DFT results

Pa2O5 in R-3m, (10-11) surface by DFT-PBE => IP 6.81 eV
W₂O₂Se₅ in C2/c, (010) facet by r2SCAN+rVV10 => IP 6.03 eV
TlPd₂S₃ in P3̄m1, (0001) facet by r2SCAN+rVV10 => IP 5.14 eV
BeInF₃ in Pnma, (001) facet by r2SCAN+rVV10 => IP 5.99 eV
Rh₂O₃ (rhodium sesquioxide) in R3̄c, (011̄2) facet by DFT (r2SCAN) => IP 5.01 eV
BaBe₂O₃ in Fddd, (001) facet by r2SCAN+rVV10 => IP 5.04 eV
NaPaO₃ in R3̄, (0001) facet by r2SCAN+rVV10 => IP 5.66 eV
ScAlCO in P6₃mc, (101̄0) facet by DFT (r2SCAN) => IP 4.15 eV
orthorhombic barium metasilicate, (001) facet by r2SCAN+rVV10 => IP 5.19 eV
CsNbO3 in P-1, (100) surface by r2SCAN+rVV10 => IP 4.01 eV
PtTh₂N₂ in P3̄m1, (011̄1) facet by DFT (r2SCAN) => IP 4.45 eV
TlPd₂Te₃ in R3̄m, (0001) facet by r2SCAN+rVV10 => IP 4.82 eV
RaCaSbH in P4/nmm, (001) facet by r2SCAN+rVV10 => IP 2.38 eV
matlockite-type BaClF in P4/nmm, (001) surface by vdW-DF-cx => IP 7.41 eV
Pb₂CdO₂I₂ in C2/m, (001) facet by r2SCAN+rVV10 => IP 5.82 eV
BaAuP in Cmcm, (100) facet by r2SCAN+rVV10 => IP 3.71 eV
r-boron monosulfide in R3̄m, (0001) facet by DFT (r2SCAN) => IP 5.78 eV
MgTaO₂N in P2₁/m, (001) facet by r2SCAN+rVV10 => IP 6.95 eV
Tl₂Zn₃O₄ in C2/c, (110) facet by r2SCAN+rVV10 => IP 4.80 eV
PbFCl-type yttrium sulfide fluoride, (001) facet by DFT (r2SCAN) => IP 6.95 eV
Mo₃O₂S₆ in P321, (0001) facet by r2SCAN+D4 => IP 7.31 eV
ThNF (thorium nitride fluoride) in P4/nmm, (102) facet by r2SCAN+D4 => IP 4.90 eV
rhombohedral calcium uranate, (011̄2) facet by DFT (r2SCAN) => IP 6.79 eV
AlOCl (aluminum oxide chloride) in Pmmn, (001) facet by r2SCAN+D4 => IP 8.22 eV